a-InGaZnO4 model prepared by cooling at 270 K/ps, In atom (bonded to 5 O; 2.86 Å from the defect) at an O vacancy holding two H (charge +2; as one H on metal and a hydroxyl; the missing O was bonded to 2 Ga and 1 Zn; nearest metals Ga at 1.8 Å, Zn at 1.9 Å, Ga at 2.4 Å, In at 2.8 Å and Zn at 3.6 Å) by LAK on r2SCAN geometries (remark: such values missed their lab check, which had only other elements; a learned potential made the glass; includes a lasting rearrangement of the glass) -> quadrupole coupling constant C_Q of ¹¹⁵In 216 MHz